Calculated properties

bare (111)-oriented gold surface, ordered monolayer of the carboxylic acid C12H25NO2 (R-COOH → RCOO* + ½ H2, R = 11-aminoundecyl), molecular coverage 5.49 nm⁻², 2 per periodic cell | r2SCAN+rVV10 on rev-vdW-DF2 geometries (remark: not checked against measurements; without the herringbone reconstruction) | SAM formation energy per molecule vs the unfunctionalized surface and gas-phase precursor (negative if exothermic) -0.95 eV | work function of the unfunctionalized surface 5.28 eV
bare (111)-oriented rhodium surface, ordered monolayer of the thiol C7H8S (R-SH → RS* + ½ H2, R = benzyl), molecular coverage 4.02 nm⁻², 2 per periodic cell | r2SCAN+rVV10 on rev-vdW-DF2 geometries (remark: not checked against measurements) | SAM formation energy per molecule vs the unfunctionalized surface and gas-phase precursor (negative if exothermic) -2.60 eV | work function of the unfunctionalized surface 5.25 eV
TiO<sub>2</sub>(101) (anatase, clean surface), ordered monolayer of the carboxylic acid C7HF5O2 (R-COOH → RCOO* + H*, R = pentafluorophenyl, H* on a surface anion), molecular coverage 3.45 nm⁻², 2 per periodic cell | rev-vdW-DF2 (remark: not checked against measurements) | SAM formation energy per molecule vs the unfunctionalized surface and gas-phase precursor (negative if exothermic) -1.71 eV | reaction energy per unit area relative to the uncoated surface and gas-phase molecules (negative = favorable) -5.9 eV/nm²
clean MgO(100) surface, ordered monolayer of the thiol C6H6S (R-SH → RS* + H*, R = phenyl, H* on a surface anion), molecular coverage 4.55 nm⁻², 2 per periodic cell | r2SCAN+rVV10 on rev-vdW-DF2 geometries (remark: not checked against measurements; protons moved, so the layer isn't quite the equation's product) | SAM formation energy per molecule vs the unfunctionalized surface and gas-phase precursor (negative if exothermic) -0.99 eV
uncoated θ-TaN(0001) whose outermost layer is Ta, ordered monolayer of the amine C8H19N (R-NH2 → RNH2*, R = octyl), molecular coverage 4.48 nm⁻², 1 per periodic cell | rev-vdW-DF2 (remark: not checked against measurements; the uncoated surface has a lower, rebuilt form) | SAM formation energy per molecule vs the unfunctionalized surface and gas-phase precursor (negative if exothermic) -1.72 eV | reaction energy per unit area relative to the uncoated surface and gas-phase molecules (negative = favorable) -7.7 eV/nm²
bare (111)-oriented nickel surface, ordered monolayer of the thiol C11H24OS (R-SH → RS* + ½ H2, R = 11-hydroxyundecyl), molecular coverage 4.81 nm⁻², 1 per periodic cell | rev-vdW-DF2 (remark: not checked against measurements) | SAM formation energy per molecule vs the unfunctionalized surface and gas-phase precursor (negative if exothermic) -2.59 eV | reaction energy per unit area relative to the uncoated surface and gas-phase molecules (negative = favorable) -12.5 eV/nm² | work function of the unfunctionalized surface 5.38 eV
bare rutile SnO2(110), ordered monolayer of the carboxylic acid C13H23F3O2 (R-COOH → RCOO* + H*, R = 12,12,12-trifluorododecyl, H* on a surface anion), 4.66 molecules per nm², 2 per cell | r2SCAN+rVV10 on rev-vdW-DF2 geometries (remark: not checked against measurements; sensitive to the slab's thickness; not every molecule is bonded to the surface; protons moved, so the layer isn't quite the equation's product) | SAM formation energy per molecule vs the unfunctionalized surface and gas-phase precursor (negative if exothermic) -3.05 eV
clean AlN(10-10) surface, ordered monolayer of the phosphonic acid C6H2F5O3P (R-PO(OH)2 → RPO3H* + H*, R = pentafluorophenyl, H* on a surface anion), molecular coverage 3.24 nm⁻², 2 per periodic cell | rev-vdW-DF2 (remark: not checked against measurements; protons moved, so the layer isn't quite the equation's product) | SAM formation energy per molecule vs the unfunctionalized surface and gas-phase precursor (negative if exothermic) -6.96 eV | reaction energy per unit area relative to the uncoated surface and gas-phase molecules (negative = favorable) -22.5 eV/nm²
clean RuAl(110) surface, ordered monolayer of the carboxylic acid C12H24O2 (R-COOH → RCOO* + ½ H2, R = undecyl), molecular coverage 3.99 nm⁻², 1 per periodic cell | rev-vdW-DF2 (remark: not checked against measurements; r2SCAN+rVV10's magnetism here may be an artefact) | SAM formation energy per molecule vs the unfunctionalized surface and gas-phase precursor (negative if exothermic) -2.16 eV | reaction energy per unit area relative to the uncoated surface and gas-phase molecules (negative = favorable) -8.6 eV/nm² | work function of the unfunctionalized surface 4.95 eV
pristine (110) surface of rutile GeO<sub>2</sub>, ordered monolayer of the thiol C10H5F17S (R-SH → RS* + H*, R = 1H,1H,2H,2H-perfluorodecyl, H* on a surface anion), molecular coverage 2.8 nm⁻², 1 per periodic cell | BEEF-vdW on rev-vdW-DF2 geometries (remark: not checked against measurements; sensitive to the slab's thickness) | SAM formation energy per molecule vs the unfunctionalized surface and gas-phase precursor (negative if exothermic) -2.03 eV
clean TiN(100) surface, ordered monolayer of the alkyne C12H5F17 (R-C≡CH → RCC* + ½ H2, R = 1H,1H,2H,2H-perfluorodecyl), molecular coverage 3.74 nm⁻², 2 per periodic cell | r2SCAN+rVV10 on rev-vdW-DF2 geometries (remark: not checked against measurements) | SAM formation energy per molecule vs the unfunctionalized surface and gas-phase precursor (negative if exothermic) -1.27 eV | work function of the unfunctionalized surface 2.78 eV
bare CoSi2(111), ending in a Si-Co-Si trilayer, ordered monolayer of the thiol C6H6S (R-SH → RS* + ½ H2, R = phenyl), molecular coverage 4.1 nm⁻², 2 per periodic cell | optB88-vdW on rev-vdW-DF2 geometries (remark: not checked against measurements) | SAM formation energy per molecule vs the unfunctionalized surface and gas-phase precursor (negative if exothermic) -1.53 eV